Relaxed structures from a DFT study of Rh(CH2CHCH2)3 adsorbed on Rh(211) precovered with 7.3 CO per nm²

They can include metastable forms and reference structures, such as a clean host or a free molecule. Learned potentials proposed many of the starting structures, and made any amorphous part.

A slab (C22H15O13Rh121), relaxed in rev-vdW-DF2 with the first 60 atoms held:
171
Lattice="13.4753 0 0 -2.6951 13.2031 0 0 0 30" pbc="T T F"
Rh 6.738 0 6
Rh -0.27 1.32 6
Rh 6.199 2.641 6
Rh -0.808 3.961 6
Rh 5.66 5.281 6
Rh -1.347 6.601 6
Rh 5.121 7.922 6
Rh -1.887 9.242 6
Rh 4.582 10.562 6
Rh -2.426 11.883 6
Rh 2.156 0.44 6.778
Rh 8.624 1.76 6.778
Rh 1.617 3.081 6.778
Rh 8.085 4.401 6.778
Rh 1.078 5.721 6.778
Rh 7.546 7.042 6.778
Rh 0.539 8.362 6.778
Rh 7.007 9.682 6.778
Rh 0 11.002 6.778
Rh 6.468 12.323 6.778
Rh 11.05 0.88 7.556
Rh 4.043 2.2 7.556
Rh 10.511 3.521 7.556
Rh 3.504 4.841 7.556
Rh 9.972 6.161 7.556
Rh 2.965 7.482 7.556
Rh 9.433 8.802 7.556
Rh 2.426 10.122 7.556
Rh 8.894 11.443 7.556
Rh 1.887 12.763 7.556
Rh 0 0 8.334
Rh 6.468 1.32 8.334
Rh -0.539 2.641 8.334
Rh 5.929 3.961 8.334
Rh -1.078 5.281 8.334
Rh 5.39 6.601 8.334
Rh -1.617 7.922 8.334
Rh 4.851 9.242 8.334
Rh -2.156 10.562 8.334
Rh 4.312 11.883 8.334
Rh 8.894 0.44 9.112
Rh 1.887 1.76 9.112
Rh 8.355 3.081 9.112
Rh 1.347 4.401 9.112
Rh 7.816 5.721 9.112
Rh 0.808 7.042 9.112
Rh 7.277 8.362 9.112
Rh 0.27 9.682 9.112
Rh 6.738 11.002 9.112
Rh -0.269 12.323 9.112
Rh 4.312 0.88 9.89
Rh 10.78 2.2 9.89
Rh 3.773 3.521 9.89
Rh 10.241 4.841 9.89
Rh 3.234 6.161 9.89
Rh 9.702 7.482 9.89
Rh 2.695 8.802 9.89
Rh 9.163 10.122 9.89
Rh 2.156 11.443 9.89
Rh 8.624 12.763 9.89
Rh 6.197 2.638 10.632
Rh 12.656 3.962 10.648
Rh 5.654 5.285 10.648
Rh 12.12 6.603 10.641
Rh 5.112 7.919 10.644
Rh 4.573 10.565 10.639
Rh 11.036 11.886 10.646
Rh 13.198 1.324 10.652
Rh 11.571 9.242 10.66
Rh 4.032 13.2 10.664
Rh 2.139 0.444 11.41
Rh 8.599 1.75 11.433
Rh 1.585 3.083 11.412
Rh 8.065 4.383 11.407
Rh 1.049 5.719 11.407
Rh 7.526 7.039 11.418
Rh 0.519 8.363 11.41
Rh 6.97 9.69 11.425
Rh -0.046 10.997 11.409
Rh 6.447 12.302 11.477
Rh 11.044 0.887 12.184
Rh 4.035 2.208 12.188
Rh 10.496 3.511 12.198
Rh 3.491 4.843 12.188
Rh 9.979 6.159 12.192
Rh 2.963 7.479 12.209
Rh 9.437 8.782 12.195
Rh 2.435 10.132 12.176
Rh 8.895 11.435 12.176
Rh 1.882 12.758 12.189
Rh 12.355 5.285 12.946
Rh 5.922 3.937 12.952
Rh 4.821 9.255 12.958
Rh 4.278 11.906 13.041
Rh 13.441 -0.001 13.067
Rh 6.459 1.337 13.052
Rh 12.873 2.665 13.07
Rh 5.354 6.573 13.097
Rh 11.841 7.92 13.085
Rh 11.307 10.573 13.121
Rh 7.818 5.678 13.717
Rh 7.228 8.355 13.731
Rh 0.297 9.707 13.718
Rh -0.249 12.334 13.739
Rh 8.812 0.434 13.751
Rh 1.839 1.81 13.802
Rh 8.277 3.093 13.81
Rh 1.29 4.445 13.825
Rh 0.777 7.026 13.819
Rh 6.621 10.957 13.938
Rh 8.508 12.758 14.437
Rh 4.301 0.92 14.47
Rh 2.745 8.811 14.494
Rh 9.109 10.096 14.533
Rh 2.16 11.449 14.523
Rh 10.722 2.151 14.581
Rh 3.819 3.574 14.55
Rh 10.284 4.808 14.56
Rh 3.264 6.183 14.614
Rh 9.708 7.415 14.573
C 6.49 6.773 14.833
C 1.076 0.223 14.862
C 0.415 2.951 14.906
C -0.541 8.175 14.874
C 10.965 10.603 15.105
C 0.902 5.725 15.376
Rh 6.661 0.23 15.551
H 6.466 3.578 15.737
C 7.524 3.283 15.764
H 4.723 10.307 15.762
C 3.566 2.127 15.902
C 5.607 10.941 15.896
O 0.828 0.141 16.018
C 11.268 0.776 15.994
O 0.071 2.85 16.034
C 10.471 6.209 16.009
O 6.349 6.71 16.017
C 3.511 7.675 15.951
O -0.808 8.251 16.029
C 9.341 8.645 16.035
C 6.844 10.263 16.034
C 10.665 3.5 16.07
C 3.947 4.881 16.054
O -1.963 10.717 16.134
H 8.126 4.099 16.2
H 6.796 9.179 16.16
C 7.739 2.023 16.473
O 0.64 5.682 16.517
H 1.107 9.554 16.522
C 1.904 10.299 16.451
C 1.53 11.672 16.544
H 0.465 11.936 16.527
C 5.382 12.239 16.545
H 7.636 10.762 16.603
H 8.772 1.723 16.658
H 6.316 12.804 16.674
H 2.846 10.024 16.93
O 3.18 1.982 17.006
O 11.42 0.66 17.15
O 10.819 6.294 17.119
O 3.85 7.857 17.059
C 2.465 12.649 17.078
O 10.684 3.495 17.239
O 4.214 4.904 17.191
O 9.217 8.794 17.188
C 6.74 1.488 17.301
H 5.808 2.046 17.416
H 4.657 0.323 17.482
H 4.946 12.062 17.541
H 3.16 12.208 17.797
H 7.033 0.894 18.169

A slab (C22H15O13Rh121), relaxed in rev-vdW-DF2 with the first 60 atoms held:
171
Lattice="13.4753 0 0 -2.6951 13.2031 0 0 0 30" pbc="T T F"
Rh 6.738 0 6
Rh -0.27 1.32 6
Rh 6.199 2.641 6
Rh -0.808 3.961 6
Rh 5.66 5.281 6
Rh -1.347 6.601 6
Rh 5.121 7.922 6
Rh -1.887 9.242 6
Rh 4.582 10.562 6
Rh -2.426 11.883 6
Rh 2.156 0.44 6.778
Rh 8.624 1.76 6.778
Rh 1.617 3.081 6.778
Rh 8.085 4.401 6.778
Rh 1.078 5.721 6.778
Rh 7.546 7.042 6.778
Rh 0.539 8.362 6.778
Rh 7.007 9.682 6.778
Rh 0 11.002 6.778
Rh 6.468 12.323 6.778
Rh 11.05 0.88 7.556
Rh 4.043 2.2 7.556
Rh 10.511 3.521 7.556
Rh 3.504 4.841 7.556
Rh 9.972 6.161 7.556
Rh 2.965 7.482 7.556
Rh 9.433 8.802 7.556
Rh 2.426 10.122 7.556
Rh 8.894 11.443 7.556
Rh 1.887 12.763 7.556
Rh 0 0 8.334
Rh 6.468 1.32 8.334
Rh -0.539 2.641 8.334
Rh 5.929 3.961 8.334
Rh -1.078 5.281 8.334
Rh 5.39 6.601 8.334
Rh -1.617 7.922 8.334
Rh 4.851 9.242 8.334
Rh -2.156 10.562 8.334
Rh 4.312 11.883 8.334
Rh 8.894 0.44 9.112
Rh 1.887 1.76 9.112
Rh 8.355 3.081 9.112
Rh 1.347 4.401 9.112
Rh 7.816 5.721 9.112
Rh 0.808 7.042 9.112
Rh 7.277 8.362 9.112
Rh 0.27 9.682 9.112
Rh 6.738 11.002 9.112
Rh -0.269 12.323 9.112
Rh 4.312 0.88 9.89
Rh 10.78 2.2 9.89
Rh 3.773 3.521 9.89
Rh 10.241 4.841 9.89
Rh 3.234 6.161 9.89
Rh 9.702 7.482 9.89
Rh 2.695 8.802 9.89
Rh 9.163 10.122 9.89
Rh 2.156 11.443 9.89
Rh 8.624 12.763 9.89
Rh 13.202 1.324 10.641
Rh 6.191 2.635 10.637
Rh 12.66 3.961 10.646
Rh 5.652 5.283 10.649
Rh 12.126 6.6 10.645
Rh 5.112 7.92 10.643
Rh 4.577 10.565 10.638
Rh 11.041 11.884 10.642
Rh 6.727 -0.001 10.668
Rh 11.584 9.243 10.653
Rh 2.136 0.439 11.414
Rh 8.592 1.746 11.435
Rh 1.594 3.078 11.421
Rh 8.06 4.388 11.406
Rh 1.054 5.714 11.414
Rh 7.528 7.04 11.415
Rh 0.519 8.363 11.421
Rh 6.972 9.692 11.419
Rh -0.023 10.997 11.412
Rh 6.442 12.304 11.483
Rh 11.039 0.895 12.171
Rh 4.036 2.202 12.196
Rh 10.492 3.517 12.192
Rh 3.489 4.841 12.191
Rh 9.983 6.167 12.192
Rh 2.967 7.487 12.21
Rh 9.447 8.8 12.191
Rh 2.418 10.136 12.194
Rh 8.888 11.456 12.196
Rh 1.876 12.744 12.207
Rh 13.419 -0.001 12.945
Rh 5.926 3.937 12.955
Rh 12.359 5.273 12.952
Rh 4.818 9.256 12.963
Rh 6.456 1.325 13.07
Rh 12.885 2.641 13.069
Rh 5.366 6.586 13.098
Rh 11.832 7.893 13.078
Rh 11.264 10.575 13.068
Rh 4.292 11.897 13.052
Rh 7.823 5.682 13.721
Rh 7.256 8.365 13.722
Rh 8.837 0.447 13.759
Rh 1.819 1.753 13.828
Rh 8.283 3.091 13.806
Rh 1.295 4.405 13.828
Rh 0.783 7.003 13.821
Rh 0.242 9.68 13.795
Rh -0.299 12.35 13.815
Rh 6.65 10.963 13.924
Rh 4.314 0.918 14.505
Rh 10.7 2.204 14.484
Rh 2.734 8.812 14.51
Rh 9.095 10.088 14.493
Rh 2.201 11.448 14.536
Rh 8.601 12.767 14.451
Rh 3.849 3.571 14.565
Rh 10.266 4.827 14.571
Rh 3.265 6.179 14.598
Rh 9.7 7.473 14.581
C 6.497 6.776 14.824
C 0.434 2.856 14.921
C -0.583 8.049 14.904
C -1.216 10.819 14.865
C 1.782 0.374 15.304
C 0.944 5.67 15.379
Rh 6.716 0.15 15.582
H 4.824 10.199 15.747
C 7.585 3.193 15.787
H 6.52 3.459 15.799
C 3.544 7.664 15.935
C 5.692 10.854 15.878
C 3.916 2.214 16.005
O 0.061 2.773 16.041
C 10.786 3.509 16.015
C 4.009 4.912 16.033
O 6.377 6.738 16.011
O -0.915 8.014 16.042
C 9.675 8.859 16.01
C 6.947 10.204 16.02
O -1.54 10.732 16.004
C 9.868 6.121 16.072
H 6.927 9.117 16.144
C 11.611 0.088 16.207
H 8.175 4.008 16.235
O 1.476 0.295 16.432
H 8.914 1.63 16.547
C 7.863 1.92 16.451
O 0.696 5.63 16.524
C 2.068 10.223 16.471
C 5.443 12.141 16.543
H 1.277 9.472 16.579
H 7.721 10.719 16.599
C 1.674 11.589 16.592
H 0.607 11.825 16.62
H 6.368 12.722 16.667
H 3.023 9.966 16.931
O 3.916 7.832 17.034
C 2.592 12.578 17.136
O 3.687 2.115 17.155
O 10.909 3.415 17.174
O 4.314 4.97 17.159
O 9.684 6.081 17.226
O 9.746 9.05 17.161
O 11.826 0.296 17.323
C 6.945 1.359 17.355
H 4.767 0.248 17.528
H 5.027 11.934 17.542
H 6.027 1.907 17.571
H 3.28 12.152 17.872
H 7.32 0.747 18.177

A slab (C22H15O13Rh121), relaxed in rev-vdW-DF2 with the first 60 atoms held:
171
Lattice="13.4753 0 0 -2.6951 13.2031 0 0 0 30" pbc="T T F"
Rh 6.738 0 6
Rh -0.27 1.32 6
Rh 6.199 2.641 6
Rh -0.808 3.961 6
Rh 5.66 5.281 6
Rh -1.347 6.601 6
Rh 5.121 7.922 6
Rh -1.887 9.242 6
Rh 4.582 10.562 6
Rh -2.426 11.883 6
Rh 2.156 0.44 6.778
Rh 8.624 1.76 6.778
Rh 1.617 3.081 6.778
Rh 8.085 4.401 6.778
Rh 1.078 5.721 6.778
Rh 7.546 7.042 6.778
Rh 0.539 8.362 6.778
Rh 7.007 9.682 6.778
Rh 0 11.002 6.778
Rh 6.468 12.323 6.778
Rh 11.05 0.88 7.556
Rh 4.043 2.2 7.556
Rh 10.511 3.521 7.556
Rh 3.504 4.841 7.556
Rh 9.972 6.161 7.556
Rh 2.965 7.482 7.556
Rh 9.433 8.802 7.556
Rh 2.426 10.122 7.556
Rh 8.894 11.443 7.556
Rh 1.887 12.763 7.556
Rh 0 0 8.334
Rh 6.468 1.32 8.334
Rh -0.539 2.641 8.334
Rh 5.929 3.961 8.334
Rh -1.078 5.281 8.334
Rh 5.39 6.601 8.334
Rh -1.617 7.922 8.334
Rh 4.851 9.242 8.334
Rh -2.156 10.562 8.334
Rh 4.312 11.883 8.334
Rh 8.894 0.44 9.112
Rh 1.887 1.76 9.112
Rh 8.355 3.081 9.112
Rh 1.347 4.401 9.112
Rh 7.816 5.721 9.112
Rh 0.808 7.042 9.112
Rh 7.277 8.362 9.112
Rh 0.27 9.682 9.112
Rh 6.738 11.002 9.112
Rh -0.269 12.323 9.112
Rh 4.312 0.88 9.89
Rh 10.78 2.2 9.89
Rh 3.773 3.521 9.89
Rh 10.241 4.841 9.89
Rh 3.234 6.161 9.89
Rh 9.702 7.482 9.89
Rh 2.695 8.802 9.89
Rh 9.163 10.122 9.89
Rh 2.156 11.443 9.89
Rh 8.624 12.763 9.89
Rh 13.203 1.328 10.649
Rh 6.202 2.651 10.628
Rh 5.656 5.279 10.636
Rh 12.123 6.605 10.644
Rh 5.109 7.919 10.632
Rh 4.568 10.557 10.634
Rh 11.04 11.889 10.646
Rh 12.655 3.964 10.651
Rh 11.568 9.242 10.662
Rh 4.033 13.199 10.656
Rh 2.137 0.447 11.412
Rh 8.6 1.762 11.426
Rh 1.59 3.084 11.413
Rh 1.05 5.723 11.411
Rh 7.528 7.042 11.413
Rh 0.522 8.376 11.416
Rh 6.984 9.687 11.431
Rh -0.045 10.996 11.418
Rh 8.067 4.405 11.463
Rh 6.452 12.303 11.455
Rh 11.045 0.893 12.182
Rh 4.035 2.203 12.188
Rh 10.491 3.517 12.207
Rh 3.488 4.842 12.181
Rh 9.97 6.151 12.201
Rh 2.959 7.486 12.203
Rh 9.436 8.779 12.196
Rh 2.437 10.121 12.221
Rh 8.9 11.442 12.175
Rh 1.882 12.758 12.19
Rh 6.467 1.349 12.984
Rh 5.918 3.95 12.963
Rh 12.356 5.286 12.954
Rh 5.372 6.598 12.959
Rh 4.83 9.247 12.96
Rh 4.277 11.891 13.036
Rh 13.443 0.008 13.069
Rh 12.875 2.666 13.074
Rh 11.839 7.916 13.083
Rh 11.3 10.58 13.126
Rh 8.846 0.427 13.725
Rh 7.209 8.338 13.663
Rh 0.29 9.711 13.732
Rh -0.256 12.354 13.737
Rh 1.852 1.816 13.809
Rh 1.302 4.451 13.824
Rh 7.724 5.71 13.831
Rh 0.804 7.036 13.814
Rh 8.262 3.061 13.856
Rh 6.635 10.954 13.906
Rh 8.52 12.755 14.439
Rh 4.346 0.914 14.501
Rh 3.828 3.575 14.55
Rh 9.101 10.087 14.53
Rh 10.711 2.144 14.587
Rh 10.277 4.801 14.563
Rh 3.353 6.194 14.57
Rh 9.693 7.413 14.573
Rh 2.77 8.84 14.594
Rh 2.094 11.506 14.576
C 1.085 0.235 14.876
C 0.407 2.974 14.906
C -0.564 8.142 14.857
C 10.943 10.62 15.102
Rh 6.812 0.112 15.305
C 0.986 5.744 15.372
C 7.29 6.043 15.598
H 4.759 10.131 15.633
C 4.054 7.691 15.674
C 7.502 3.057 15.842
H 6.461 3.401 15.782
C 5.596 10.801 15.845
C 3.566 2.129 15.898
O 0.819 0.161 16.028
C 11.2 0.755 16.011
O 0.054 2.874 16.031
C 4.017 4.902 16.023
C 10.505 6.191 15.998
O -0.848 8.202 16.01
C 9.386 8.647 16.042
C 6.873 10.195 15.969
C 10.604 3.486 16.079
H 6.862 9.103 16.057
O -2.005 10.74 16.142
H 8.138 3.811 16.321
H 0.198 10.264 16.263
C 1.259 10.482 16.409
C 7.627 1.778 16.536
O 0.777 5.721 16.526
C 5.227 12.031 16.524
O 4.78 7.875 16.581
C 2.144 9.356 16.6
H 7.618 10.7 16.595
O 7.073 6.204 16.721
C 1.595 11.83 16.677
H 8.637 1.486 16.838
H 0.782 12.546 16.817
H 1.646 8.424 16.901
O 3.188 1.964 17.002
H 6.082 12.571 16.956
O 10.862 6.282 17.104
O 11.301 0.628 17.171
C 6.533 1.176 17.184
H 5.573 1.688 17.211
O 10.586 3.477 17.248
O 4.301 4.953 17.157
O 9.286 8.8 17.197
H 3.047 9.564 17.185
H 2.498 12.048 17.247
H 4.489 11.799 17.31
H 6.722 0.506 18.026

A slab (C22H15O13Rh121), relaxed in rev-vdW-DF2 with the first 60 atoms held:
171
Lattice="13.4753 0 0 -2.6951 13.2031 0 0 0 30" pbc="T T F"
Rh 6.738 0 6
Rh -0.27 1.32 6
Rh 6.199 2.641 6
Rh -0.808 3.961 6
Rh 5.66 5.281 6
Rh -1.347 6.601 6
Rh 5.121 7.922 6
Rh -1.887 9.242 6
Rh 4.582 10.562 6
Rh -2.426 11.883 6
Rh 2.156 0.44 6.778
Rh 8.624 1.76 6.778
Rh 1.617 3.081 6.778
Rh 8.085 4.401 6.778
Rh 1.078 5.721 6.778
Rh 7.546 7.042 6.778
Rh 0.539 8.362 6.778
Rh 7.007 9.682 6.778
Rh 0 11.002 6.778
Rh 6.468 12.323 6.778
Rh 11.05 0.88 7.556
Rh 4.043 2.2 7.556
Rh 10.511 3.521 7.556
Rh 3.504 4.841 7.556
Rh 9.972 6.161 7.556
Rh 2.965 7.482 7.556
Rh 9.433 8.802 7.556
Rh 2.426 10.122 7.556
Rh 8.894 11.443 7.556
Rh 1.887 12.763 7.556
Rh 0 0 8.334
Rh 6.468 1.32 8.334
Rh -0.539 2.641 8.334
Rh 5.929 3.961 8.334
Rh -1.078 5.281 8.334
Rh 5.39 6.601 8.334
Rh -1.617 7.922 8.334
Rh 4.851 9.242 8.334
Rh -2.156 10.562 8.334
Rh 4.312 11.883 8.334
Rh 8.894 0.44 9.112
Rh 1.887 1.76 9.112
Rh 8.355 3.081 9.112
Rh 1.347 4.401 9.112
Rh 7.816 5.721 9.112
Rh 0.808 7.042 9.112
Rh 7.277 8.362 9.112
Rh 0.27 9.682 9.112
Rh 6.738 11.002 9.112
Rh -0.269 12.323 9.112
Rh 4.312 0.88 9.89
Rh 10.78 2.2 9.89
Rh 3.773 3.521 9.89
Rh 10.241 4.841 9.89
Rh 3.234 6.161 9.89
Rh 9.702 7.482 9.89
Rh 2.695 8.802 9.89
Rh 9.163 10.122 9.89
Rh 2.156 11.443 9.89
Rh 8.624 12.763 9.89
Rh 13.198 1.326 10.636
Rh 6.191 2.637 10.643
Rh 12.661 3.961 10.642
Rh -1.348 6.601 10.645
Rh 5.114 7.915 10.642
Rh 4.572 10.563 10.639
Rh 11.041 11.89 10.64
Rh 5.65 5.281 10.654
Rh 11.576 9.248 10.662
Rh 4.033 13.2 10.668
Rh 2.136 0.449 11.419
Rh 8.594 1.748 11.429
Rh 1.591 3.084 11.434
Rh 8.06 4.383 11.408
Rh 1.057 5.712 11.424
Rh 7.526 7.036 11.421
Rh 0.523 8.371 11.425
Rh 6.974 9.684 11.411
Rh -0.039 10.998 11.425
Rh 6.448 12.295 11.468
Rh 11.031 0.889 12.175
Rh 4.033 2.208 12.2
Rh 10.488 3.515 12.187
Rh 3.489 4.839 12.202
Rh 9.982 6.164 12.196
Rh 2.964 7.475 12.201
Rh 9.438 8.783 12.197
Rh 2.44 10.142 12.177
Rh 8.897 11.429 12.171
Rh 1.881 12.764 12.18
Rh 13.436 0.012 12.966
Rh 12.891 2.645 12.961
Rh 5.922 3.932 12.97
Rh 12.365 5.267 12.952
Rh 4.83 9.251 12.957
Rh 6.477 1.32 13.081
Rh 5.349 6.57 13.1
Rh 11.838 7.924 13.065
Rh -2.159 10.608 13.125
Rh 4.277 11.895 13.055
Rh 8.851 0.435 13.734
Rh 7.813 5.671 13.722
Rh 7.233 8.349 13.72
Rh -0.264 12.388 13.748
Rh 8.299 3.084 13.797
Rh 0.769 7.012 13.828
Rh 0.301 9.71 13.75
Rh 1.788 1.785 13.884
Rh 1.254 4.399 13.911
Rh 6.654 10.962 13.886
Rh 8.567 12.776 14.424
Rh 4.351 0.926 14.501
Rh 10.28 4.8 14.538
Rh 2.736 8.806 14.46
Rh 9.126 10.108 14.548
Rh 2.142 11.485 14.538
Rh 10.831 2.187 14.573
Rh 3.853 3.571 14.594
Rh 3.264 6.193 14.622
Rh 9.692 7.436 14.582
C 6.481 6.762 14.83
C -0.61 8.166 14.852
C 10.953 10.756 15.086
C 1.76 0.325 15.268
C 1.032 2.982 15.326
C 0.786 5.74 15.388
Rh 6.837 0.133 15.597
C 7.593 3.218 15.777
H 6.527 3.476 15.793
H 4.875 10.338 15.826
C 11.597 0.859 15.908
C 3.505 7.712 15.936
C 5.8 10.926 15.875
C 4.04 2.181 16.022
C 11.086 3.622 15.978
C 9.764 6.045 16.037
O 6.335 6.717 16.014
O -0.949 8.208 15.992
C 7.006 10.177 15.972
C 3.938 4.926 16.076
C 9.535 8.687 16.058
H 6.898 9.101 16.136
O -2.012 10.914 16.131
H 8.185 4.039 16.21
H 0.254 10.336 16.335
O 1.511 0.197 16.408
O 0.71 2.9 16.446
C 1.325 10.548 16.353
H 6.653 12.812 16.418
C 7.901 1.962 16.455
O 0.524 5.742 16.529
H 7.825 10.647 16.534
C 5.704 12.259 16.492
H 8.963 1.722 16.561
H 1.946 9.717 16.708
C 1.73 11.873 16.657
H 0.952 12.626 16.799
O 11.969 0.776 17.016
O 3.83 7.951 17.038
O 11.452 3.72 17.082
O 3.862 2.039 17.177
O 4.179 4.979 17.217
O 9.502 5.947 17.174
O 9.528 8.873 17.211
C 3.051 12.172 17.156
H 3.648 11.272 17.337
C 7.009 1.359 17.357
H 6.05 1.831 17.572
H 5.45 12.163 17.559
H 3.035 12.834 18.025
H 7.435 0.787 18.184

A slab (C22H15O13Rh121), relaxed in rev-vdW-DF2 with the first 60 atoms held:
171
Lattice="13.4753 0 0 -2.6951 13.2031 0 0 0 30" pbc="T T F"
Rh 6.738 0 6
Rh -0.27 1.32 6
Rh 6.199 2.641 6
Rh -0.808 3.961 6
Rh 5.66 5.281 6
Rh -1.347 6.601 6
Rh 5.121 7.922 6
Rh -1.887 9.242 6
Rh 4.582 10.562 6
Rh -2.426 11.883 6
Rh 2.156 0.44 6.778
Rh 8.624 1.76 6.778
Rh 1.617 3.081 6.778
Rh 8.085 4.401 6.778
Rh 1.078 5.721 6.778
Rh 7.546 7.042 6.778
Rh 0.539 8.362 6.778
Rh 7.007 9.682 6.778
Rh 0 11.002 6.778
Rh 6.468 12.323 6.778
Rh 11.05 0.88 7.556
Rh 4.043 2.2 7.556
Rh 10.511 3.521 7.556
Rh 3.504 4.841 7.556
Rh 9.972 6.161 7.556
Rh 2.965 7.482 7.556
Rh 9.433 8.802 7.556
Rh 2.426 10.122 7.556
Rh 8.894 11.443 7.556
Rh 1.887 12.763 7.556
Rh 0 0 8.334
Rh 6.468 1.32 8.334
Rh -0.539 2.641 8.334
Rh 5.929 3.961 8.334
Rh -1.078 5.281 8.334
Rh 5.39 6.601 8.334
Rh -1.617 7.922 8.334
Rh 4.851 9.242 8.334
Rh -2.156 10.562 8.334
Rh 4.312 11.883 8.334
Rh 8.894 0.44 9.112
Rh 1.887 1.76 9.112
Rh 8.355 3.081 9.112
Rh 1.347 4.401 9.112
Rh 7.816 5.721 9.112
Rh 0.808 7.042 9.112
Rh 7.277 8.362 9.112
Rh 0.27 9.682 9.112
Rh 6.738 11.002 9.112
Rh -0.269 12.323 9.112
Rh 4.312 0.88 9.89
Rh 10.78 2.2 9.89
Rh 3.773 3.521 9.89
Rh 10.241 4.841 9.89
Rh 3.234 6.161 9.89
Rh 9.702 7.482 9.89
Rh 2.695 8.802 9.89
Rh 9.163 10.122 9.89
Rh 2.156 11.443 9.89
Rh 8.624 12.763 9.89
Rh 6.721 -0.001 10.649
Rh 13.193 1.314 10.649
Rh 6.184 2.638 10.649
Rh 12.655 3.957 10.632
Rh 5.636 5.278 10.639
Rh 5.107 7.92 10.638
Rh 4.566 10.563 10.637
Rh 12.108 6.6 10.652
Rh 11.57 9.239 10.656
Rh 11.031 11.879 10.658
Rh 2.138 0.429 11.425
Rh 8.604 1.756 11.42
Rh 1.592 3.069 11.406
Rh 8.062 4.397 11.402
Rh 1.055 5.718 11.4
Rh 7.525 7.034 11.408
Rh 0.519 8.364 11.431
Rh 6.986 9.684 11.414
Rh -0.03 10.991 11.411
Rh 6.44 12.321 11.409
Rh 11.051 0.883 12.206
Rh 4.051 2.195 12.205
Rh 10.519 3.52 12.18
Rh 3.501 4.837 12.178
Rh 9.976 6.165 12.205
Rh 2.974 7.486 12.2
Rh 9.432 8.799 12.201
Rh 2.42 10.124 12.188
Rh 8.894 11.45 12.203
Rh 1.886 12.769 12.207
Rh -0.54 2.661 12.981
Rh 5.921 3.983 12.979
Rh -1.071 5.257 12.973
Rh 5.387 6.612 12.992
Rh 4.861 9.238 12.993
Rh 11.303 10.556 12.979
Rh 4.297 11.864 12.982
Rh 6.44 1.333 13.106
Rh 11.816 7.906 13.095
Rh 10.732 13.191 13.085
Rh 8.349 3.126 13.747
Rh 1.334 4.399 13.692
Rh 7.766 5.715 13.698
Rh 7.227 8.343 13.689
Rh 6.674 11.003 13.704
Rh 8.855 0.421 13.76
Rh 1.841 1.78 13.768
Rh 0.806 6.991 13.751
Rh 0.248 9.689 13.797
Rh -0.296 12.285 13.767
Rh 3.766 3.535 14.541
Rh 10.251 4.848 14.531
Rh 2.753 8.815 14.541
Rh 9.089 10.094 14.549
Rh 4.282 0.858 14.569
Rh 10.849 2.232 14.559
Rh 3.261 6.142 14.557
Rh 9.601 7.478 14.597
Rh 2.213 11.444 14.585
Rh 8.527 12.77 14.577
C 0.997 0.221 14.836
C -0.576 8.04 14.834
C 7.533 1.582 14.861
C 11.465 3.755 15.741
C 3.436 10.275 15.742
C 4.327 4.98 15.846
C 8.208 11.298 15.926
O 0.729 0.176 16
O 7.315 1.59 16.029
C 3.663 2.157 16.004
C 2.86 7.45 16.029
O -0.834 7.901 15.994
C 2.309 12.876 16.023
C 11.195 0.932 16.075
C 9.757 6.074 16.055
C 9.64 8.895 16.052
H -0.955 10.394 16.217
O 12.189 3.947 16.64
O 4.175 10.402 16.641
O 4.961 5.095 16.82
C -0.267 10.866 16.925
H -0.243 11.954 16.938
O 7.738 11.186 16.996
O 3.333 2.106 17.129
O 2.613 12.954 17.149
O 11.296 0.963 17.239
O 9.597 5.979 17.211
O 2.687 7.432 17.191
O 9.849 8.972 17.203
H 0.827 9.05 17.398
C 0.691 10.106 17.637
H 10.756 12.219 18.065
H -1.47 7.633 18.325
H 2.084 0.097 18.828
C 1.306 10.671 18.771
H 1.467 11.745 18.841
Rh -0.874 10.395 19.114
C -2.342 12.015 19.07
C -1.536 8.211 19.246
H 1.974 10.052 19.372
H 9.731 10.411 19.44
C -1.122 12.59 19.482
H 0.586 8.103 19.639
H 10.95 8.29 19.694
C 10.583 10.966 19.835
C -0.377 8.485 19.987
H -0.871 12.651 20.543
H 10.683 10.984 20.922
C -0.421 9.438 21.046
H 0.508 9.737 21.534
H -1.323 9.537 21.652
